DFT results

| formula | space group | case | theory | remark | highest-frequency Γ mode without LO–TO splitting [cm⁻¹] |
|---|---|---|---|---|---|
| Ag4 Ba1 In4 Sr3 | #6 | - | r²SCAN | without LO-TO splitting | 136 |
| lithium hexafluoroplumbate(IV) (Li$_2$PbF$_6$) | #162 | - | LDA | without LO-TO splitting | 526 |
| Hf2 La1 Ni1 | #123 | - | PET-OMat-S (machine-learned potential) | without LO-TO splitting | 124 |
| In2 La1 Y1 Zn2 | #164 | - | PET-OMAD-S (machine-learned potential) | without LO-TO splitting | 184 |
| iodine dioxide fluoride (IO$_2$F) | #9 | - | rVV10 | without LO-TO splitting | 816 |
| Cd1 Se4 Zn3 | #115 | +1.5% biaxial strain in the (110) plane, other dimensions held | r²SCAN | without LO-TO splitting | 224 |
| Cu1 Ni1 Pt1 Sc1 | #47 | - | SevenNet-0 (machine-learned potential) | without LO-TO splitting | 219 |
| Al1 B2 P3 | #156 | at 12 GPa | r²SCAN | without LO-TO splitting | 813 |